* MgO (F-43m), (110) surface, 8.0 Å film: r2SCAN+rVV10 CBM depth below vacuum 2.30 eV [measured: MgO (Fm-3m): electron affinity 1 eV]
* Cd2HgSeTe2 (P3m1), (11-20) facet, thickness t = 9.0 Å: SCAN CBM depth below vacuum 4.29 eV
* BN, two-dimensional crystal: HSEsol CBM depth below vacuum 1.02 eV
* Mg2SnO4 (Pbam), (010) facet, thickness t = 4.9 Å: PBE0@PBE CBM depth below vacuum 2.61 eV